Calculated properties

Formula; Symmetry; Theory; E_form [eV atom⁻¹]
Ni₅PbSi; P4/mmm, no. 123; TM; -0.1